formula	symmetry	theory	result
Tl2Ag2Se3S	C2	r²SCAN+rVV10	volume-normalized absorption cross section of a small nanosphere in water (400–700 nm) 16 μm²/μm³; volume-normalized absorption cross section of a small nanosphere in water (700–1350 nm) 4.5 μm²/μm³
La2Zn2In3	Cmcm	r2SCAN	ε_2 at 3 eV excluding the intraband (Drude) term 11; ε_2 at 5 eV excluding the intraband (Drude) term 7.4
NaCa4(BO3)3	Ama2	r2SCAN	electron effective mass 0.59 m_0
Ca2HfPt7As3	No. 119	r2SCAN	reflectance at 450 nm 48 %; reflectance at 550 nm 52 %; reflectance at 633 nm 52 %; reflectance at 650 nm 53 %
ScPd3	No. 194	r2SCAN	unscreened plasma frequency 3.57 eV; v_F,rms 4.98 ×10⁵ m/s; ρ·λ 21.6 ×10⁻¹⁶ Ω m²; plasma frequency along the direction where it is lowest 3.40 eV; highest plasma frequency ω_p in any direction 3.89 eV; ρ_0λ along the best axis 15.7 ×10⁻¹⁶ Ω m²
HfTiNb6	Cmmm	r2SCAN	hafnium 5d occupation number per atom 3.0; occupied Hf 5d band centre relative to E_F -1.63 eV; titanium 3d occupation number per atom 2.8; occupied Ti 3d band centre relative to E_F -1.22 eV; niobium 4d occupation number per atom 4.3; occupied Nb 4d band centre relative to E_F -1.60 eV
Ba2YCo2F11	No. 145	r²SCAN+U	barium 5p occupation number per atom 5.9; centroid of the occupied Ba 5p PDOS (E_VBM = 0) -10.39 eV; yttrium 4d occupation number per atom 1.0; centroid of the occupied Y 4d PDOS (E_VBM = 0) -4.39 eV; cobalt 3d occupation number per atom 7.1; centroid of the occupied Co 3d PDOS (E_VBM = 0) -2.28 eV
Y2AgIn	P4/mmm	r2SCAN	real dielectric function ε_1(633 nm) -2.3; imaginary permittivity ε″ at 633 nm 18
TaP4S5Cl5	No. 2	r²SCAN+rVV10	electric field gradient V_zz at Ta 16.6 ×10²¹ V/m²; electric field gradient asymmetry η at the tantalum nucleus 0.18; absolute value of the nuclear quadrupole coupling constant of tantalum 1272 MHz; highest pure quadrupole resonance frequency of tantalum 272 MHz
CaMn4P2	No. 65	r2SCAN	mean atomic volume 16.2 Å3/atom
MgPtAuIn	P4mm	r2SCAN	density of states at the Fermi level with spin-orbit coupling 0.29 per eV per atom
ScCoGa5	P4/mmm	r2SCAN	ρλ product along the least favorable axis 24.1 ×10⁻¹⁶ Ω m²
Fe2Rh3Cu	No. 123	r2SCAN	volume-normalized absorption cross section of a small nanosphere in water (400–700 nm) 11 μm²/μm³; volume-normalized absorption cross section of a small nanosphere in water (700–1350 nm) 3.5 μm²/μm³
Zr4Cu3As8	P-4m2	r2SCAN	mean atomic volume 17.7 Å3/atom
CsLaTe4	P4/nbm	r²SCAN+rVV10	avg. Bader charge (Cs) 0.78 e; avg. Bader charge (La) 1.70 e; avg. Bader charge (Te) -0.62 e
Sc2PdAl6	No. 164	r2SCAN	bulk modulus B_0 97 GPa